Crystal	Symmetry	Method	Computed band gap [eV]
orthorhombic Au₂TlRbI₄	I222	DFT-HSE06	3.34